PbGe$_4$S$_2$Se$_3$ (R3m) was studied in HSE06, where its ΔH$_f$ equals -0.23 eV per atom. Pt$_3$S$_4$Te$_2$ (C2/m) was studied in rev-vdW-DF2, where its ΔH$_f$ equals -0.45 eV per atom. Within HSE06, LaPdGa (P$\bar{6}$m2) is found to have a ΔH$_f$ of -0.95 eV per atom. Within r²SCAN, SnPbTi$_2$O$_6$ (P4mm) is found to have a ΔH$_f$ of -2.50 eV per atom. Within r²SCAN, TiMo$_2$Ir (F$\bar{4}$3m) is found to have a ΔH$_f$ of -0.34 eV per atom. Within N12, Nb$_4$ZnGaC$_2$ (P$\bar{6}$m2) is found to have a ΔH$_f$ of -0.57 eV per atom. trinickel boride (R$\bar{3}$c) was studied in SCAN (remark: doubtful: it includes the strain energy of another functional's geometry), where its ΔH$_f$ equals -0.06 eV per atom. Experiment gives Ni3B (orthorhombic, Pnma) a formation enthalpy of -88.9 kJ/mol (298 K). CdHg$_2$Zn$_2$Te$_5$ (Imm2) was studied in LDA (remark: doubtful: it includes the strain energy of another functional's geometry), where its ΔH$_f$ equals -0.28 eV per atom. Ti4Ga3Si5 (Cm) was studied in r²SCAN+SOC (remark: doubtful: it includes the strain energy of another functional's geometry), where its ΔH$_f$ equals -0.49 eV per atom. Cs$_2$K$_2$TiTe$_4$ (C222) was studied in MACE-MPA-0 (machine-learned potential), where its ΔH$_f$ equals -0.96 eV per atom. Within PBEsol, KBa$_2$O$_6$At (R$\bar{3}$) is found to have a ΔH$_f$ of -1.73 eV per atom. CdZn$_4$S$_4$Se (I$\bar{4}$m2) was studied in PBEsol, where its ΔH$_f$ equals -0.75 eV per atom.